Simulation summary

Q: What does DFT-r2SCAN give for ZrTi3Mo4Si8 [C2]?
A: The density of states within about 0.4 eV of the Fermi level is 0.536 states/eV per atom.

Q: What does DFT (LDA) give for a substitutional Br impurity at the Te site (next to 6 Ge) in trigonal Ge2SbGaTe5 [P3m1] (dopant: Br, 5%) (remark: doubtful: the average over energy may be far from the value at the Fermi level itself, and can even change the other way)?
A: The density of states within about 0.4 eV of the Fermi level is 0.326 states/eV per atom.

Task: estimate the WC result for ScS [Immm].
Answer: density of states within about 0.4 eV of the Fermi level 0.512 states/eV per atom

Task: estimate the MS2 result for a neutral vacant Sr site in tetragonal Sr2RuNbO6 [I4/m] (30 atoms per supercell).
Answer: density of states within about 0.4 eV of the Fermi level 0.229 states/eV per atom, spin polarisation near the Fermi level -81.57 %, net spin moment of the cell 4.993 μB and largest spin moment on one atom 1.238 μB